DFT results

Ti3CO2 (Fddd, #70) / r2SCAN meta-GGA / N adsorption energy (r2SCAN): -0.56 eV
MoAlGe (molybdenum aluminum germanide) (P3_212, #153), (0001)-oriented surface, slab: large / r2SCAN meta-GGA / N adsorption energy (r2SCAN): -0.93 eV / O adsorption energy (r2SCAN): -1.44 eV / difference in adsorption energies (N minus O) at the r²SCAN level: 0.511 eV
Fe5B3 (I4/mcm), (001) surface, slab: large / r2SCAN meta-GGA / N adsorption energy (r2SCAN): -0.94 eV / O adsorption energy (r2SCAN): -1.09 eV / difference in adsorption energies (N minus O) at the r²SCAN level: 0.154 eV
Ta5GeSi2 (I4/mcm, #140) / r2SCAN meta-GGA (remark: −3.43 eV on another face) / N adsorption energy (r2SCAN): -3.02 eV
β-MoGe2(0 0 1) slab (I4/mmm, #139), slab: large / r2SCAN meta-GGA / N adsorption energy (r2SCAN): -0.32 eV / O adsorption energy (r2SCAN): 0.58 eV / difference in adsorption energies (N minus O) at the r²SCAN level: -0.903 eV
Ni13Ga9 intermetallic (C2/m, #12) / r2SCAN meta-GGA (remark: −0.41 eV on another face) / N adsorption energy (r2SCAN): -0.09 eV
Mo3Mn3B4 (molybdenum manganese boride) (Amm2, #38), (1 0 0)-oriented surface, slab: large / r2SCAN meta-GGA / N adsorption energy (r2SCAN): -2.51 eV
LaMgGa intermetallic (P-62m, #189), (0001)-oriented surface / r2SCAN meta-GGA / N adsorption energy (r2SCAN): -2.51 eV